pseudomorphic Si0.5Ge0.5 on Si(001), Ge atom (bonded to 1 Si at 2.41 Å and 2 Ge at 2.46 to 2.53 Å; 2.0 Å from the defect's centre; 2.0 Å into the Si0.5Ge0.5 from the interface) at a Si vacancy (charge -1; spin moment 1 μB; 0.7 Å into the Si0.5Ge0.5 from the interface) in a stack
functional: PBEsol ΔSCF on HSE06 geometries
remark: atoms' shifts narrowly missed their lab check; one small model of the interface
germanium 2p chemical shift excluding final-state screening, referred to the average photoemission line inside the Si0.5Ge0.5 without the defect: -0.49 eV
final-state contribution to the Ge 2p binding-energy shift relative to the mean line inside defect-free Si0.5Ge0.5: -0.20 eV